{"compound": "water attack on Si(OH)₃-F with Si–F bond rupture in aqueous media", "system": "1 further explicit water, in pure water, associative path", "method": "LC-ωPBE-D3(BJ)/SMD//B3LYP-D4", "remark": "this method missed its lab check", "Gibbs free energy of association of the separated reactants into the reactant complex at 25 °C [kJ mol⁻¹]": 11.9, "ΔGIM relative to the sum of the isolated reactants (adduct intermediate, T = 25 °C) [kJ mol⁻¹]": 37.0, "ΔG(separated reactants → TS2) for Si–F bond cleavage with 2 transfers of H at 25 °C [kJ mol⁻¹]": 96.7, "ΔG(separated reactants → product complex) at 25 °C [kJ mol⁻¹]": 36.6}
{"compound": "aqueous SiH₂(GeH₃)-GeH₃ + HF₂⁻ reaction (Si–Ge cleavage, SiGe cluster model)", "system": "no further explicit waters, etchant at 1 mol/L, associative path", "method": "r²SCAN-D4/SMD//B3LYP-D4", "remark": "this method missed its lab check; with so few waters the separated reactants lie too high, so the etchant seems too reactive", "Gibbs free energy of association of the separated reactants into the reactant complex at 25 °C [kJ mol⁻¹]": 24.0, "ΔG_TS1 relative to the sum of the isolated reactants (Si–F bond making, T = 25 °C) [kJ mol⁻¹]": 64.6, "G_rel of the 1st intermediate (adduct, T = 25 °C, referenced to separated reactants) [kJ mol⁻¹]": 49.3, "Gibbs energy at 25 °C of the second transition state, where the silicon–germanium bond breaks, referenced to infinitely separated reactants [kJ mol⁻¹]": 65.0, "ΔG of the second intermediate vs. separated reactants (bond broken, new group bound to the center, 25 °C) [kJ mol⁻¹]": 54.1, "G(TS3, H transfer) − G(isolated reactants) at 25 °C [kJ mol⁻¹]": 54.3}